Simulation summary

## a-InGaZnO$_{4}$ (cooling rate 270 K/ps), O atom (bonded to 1 In, 1 Ga and 2 Zn; to 1 In, 1 Ga and 1 Zn without the defect; 3.12 Å from the defect) at an O vacancy holding one H (charge -1; as H on metal; the missing O was bonded to 2 In and 2 Zn; nearest metals Zn at 1.9 Å, In at 2.0 Å, In at 2.5 Å, Zn at 2.8 Å and In at 3.5 Å)
HSE06 on r²SCAN geometries results
remark: such values missed their lab check; a learned potential made the glass; metals trap two of the electrons, and in HSE06 such forms are almost never as stable as charge +1; includes a lasting rearrangement of the glass
quadrupole coupling C_Q of ¹⁷O: 2.76 MHz